* ZrV2WN2 (P4mm): HSE12s electronic density of states near the Fermi level (within about 0.4 eV) 0.393 states/eV per atom
* ZrSeS (P$\bar{4}$m2), same cell size and shape as TiSeS: r2SCAN meta-GGA electronic density of states near the Fermi level (within about 0.4 eV) 0.096 states/eV per atom
* ZrNbCu$_{2}$Sn$_{4}$ (Cmm2), Cmm2-type ordering: r2SCAN meta-GGA electronic density of states near the Fermi level (within about 0.4 eV) 0.307 states/eV per atom, configurational energy (P4mm ordering taken as zero) 0.768 meV/atom
* TiAg$_{6}$Al$_{5}$ (Cmmm), biaxial ε$_{∥}$ = +1.5%, (001) plane: r2SCAN meta-GGA electronic density of states near the Fermi level (within about 0.4 eV) 0.411 states/eV per atom, strain energy 1.976 meV/atom, average in-plane stress (σ$_{xx}$ + σ$_{yy}$)/2 (tensile > 0) 1.082 GPa
* Sn$_{3}$Si$_{5}$C$_{6}$Ge$_{2}$ (P3m1), +1.6% (0001) biaxial strain, out-of-plane dimension fixed: HSE06 hybrid DFT electronic density of states near the Fermi level (within about 0.4 eV) 0.080 states/eV per atom
* triclinic copper tungstate, biaxial ε$_{∥}$ = +1.2%, (001) plane: DFT (PBEsol) electronic density of states near the Fermi level (within about 0.4 eV) 0.390 states/eV per atom, strain energy 1.917 meV/atom, average in-plane stress (σ$_{xx}$ + σ$_{yy}$)/2 (tensile > 0) 2.552 GPa
* VAu$_{2}$ (Cmcm), uniaxially strained by -1.5% along [100]: HSE06 hybrid DFT (remark: doubtful) electronic density of states near the Fermi level (within about 0.4 eV) 0.321 states/eV per atom, maximum site-projected spin moment 2.509 Bohr magnetons, strain energy 1.658 meV/atom, uniaxial normal stress (compression negative) -2.334 GPa
* As$_{3}$Se$_{3}$O (P6$_{3}$/m): DFT (PBEsol) (remark: doubtful) electronic density of states near the Fermi level (within about 0.4 eV) 0.246 states/eV per atom
* Ba$_{3}$Ta$_{2}$CrO$_{9}$ (P$\bar{3}$m1), uniaxially strained by -1% along [0001]: HSE06 hybrid DFT electronic density of states near the Fermi level (within about 0.4 eV) 0.106 states/eV per atom, spin polarisation in the vicinity of the Fermi level -89.76 %, maximum site-projected spin moment 2.444 Bohr magnetons
* Y$_{6}$IrSe$_{12}$ (R$\bar{3}$): DFT (PBEsol) electronic density of states near the Fermi level (within about 0.4 eV) 0.755 states/eV per atom
* Cu$_{3}$As$_{2}$O$_{8}$ (P$\bar{1}$): BEEF-vdW (remark: not the ground state) electronic density of states near the Fermi level (within about 0.4 eV) 0.177 states/eV per atom, spin polarisation in the vicinity of the Fermi level 12.71 %, maximum site-projected spin moment 0.627 Bohr magnetons
* Mn$_{3}$Zn$_{11}$ (Immm): DFT (PBEsol) electronic density of states near the Fermi level (within about 0.4 eV) 0.507 states/eV per atom, spin polarisation in the vicinity of the Fermi level -29.31 %, maximum site-projected spin moment 3.280 Bohr magnetons
* YMn2SnSi (I4mm), ε = +2% along [110], all other strain components zero: r2SCAN meta-GGA electronic density of states near the Fermi level (within about 0.4 eV) 0.561 states/eV per atom, maximum site-projected spin moment 2.668 Bohr magnetons
* HfCo6Ge6 (P6/mmm), +1.6% biaxial strain in the (10-10) plane: DFT (PBEsol) electronic density of states near the Fermi level (within about 0.4 eV) 0.744 states/eV per atom, strain energy 8.307 meV/atom, average in-plane stress (σ$_{xx}$ + σ$_{yy}$)/2 (tensile > 0) 6.344 GPa
* In$_{3}$HfRh$_{8}$ (P3m1), same cell size and shape as Cd$_{3}$HfRh$_{8}$: r2SCAN meta-GGA electronic density of states near the Fermi level (within about 0.4 eV) 0.844 states/eV per atom
* IrCu$_{4}$Al$_{7}$ (Cmm2), pressure: 16 GPa: BLYP electronic density of states near the Fermi level (within about 0.4 eV) 0.299 states/eV per atom
* Nb2Sn3S2Se8 (P3m1): r2SCAN+rVV10 electronic density of states near the Fermi level (within about 0.4 eV) 0.299 states/eV per atom
* Ge$_{3}$Bi$_{2}$Se$_{3}$Te$_{3}$ (R3m): r2SCAN+rVV10 electronic density of states near the Fermi level (within about 0.4 eV) 0.196 states/eV per atom
* CoAg$_{2}$Ni$_{6}$Cu$_{6}$ (Fmm2), pressure: 4 GPa: r2SCAN meta-GGA electronic density of states near the Fermi level (within about 0.4 eV) 0.699 states/eV per atom, spin polarisation in the vicinity of the Fermi level -57.14 %, maximum site-projected spin moment 1.924 Bohr magnetons
* Zr$_{2}$Ti$_{3}$Ge$_{4}$ (P2$_{1}$/c): DFT-LDA electronic density of states near the Fermi level (within about 0.4 eV) 0.634 states/eV per atom
* Zn2SbV3O8 (R-3m): rev-vdW-DF2 (remark: not the ground state) electronic density of states near the Fermi level (within about 0.4 eV) 0.419 states/eV per atom, spin polarisation in the vicinity of the Fermi level 78.87 %, maximum site-projected spin moment 1.871 Bohr magnetons
* Zr2IrCo (R-3m), +0.75% shear strain between [110] and [001]: HSE06 hybrid DFT electronic density of states near the Fermi level (within about 0.4 eV) 0.336 states/eV per atom, maximum site-projected spin moment 1.851 Bohr magnetons
* TaPd$_{12}$ (Im$\bar{3}$): rVV10 electronic density of states near the Fermi level (within about 0.4 eV) 1.147 states/eV per atom
* MnGeSe$_{4}$ (P2/m), opposite spins on successive (010) layers: DFT-LDA electronic density of states near the Fermi level (within about 0.4 eV) 0.467 states/eV per atom, maximum site-projected spin moment 2.576 Bohr magnetons